Calculated properties

As₂CaPd₂(100) (#139), 6.4 Å film
functional: GGA-PBEsol
electronic DOS in a window of about ±0.2 eV centered on the Fermi energy: 0.408 states/eV per atom

Al₂P₃Sc(112̄0) (#187), 5.4 Å film
functional: GGA-PBEsol
electronic DOS in a window of about ±0.2 eV centered on the Fermi energy: 0.361 states/eV per atom